First-principles data

compound; system; method; remark; quadrupole coupling C_Q of ¹⁷O [MHz]; field-gradient asymmetry η
amorphous In-Ga-Zn oxide (In:Ga:Zn = 1:4:1); "O atom (bonded to 1 In and 2 Ga; 3.59 Å from the defect) at interstitial H (charge +1; as a hydroxyl; nearest metals Ga at 2.3 Å, Ga at 2.6 Å, In at 2.7 Å, Zn at 3.0 Å and Ga at 3.2 Å)"; r²SCAN; "such values missed their lab check; a learned potential made the glass"; 5.05; 0.47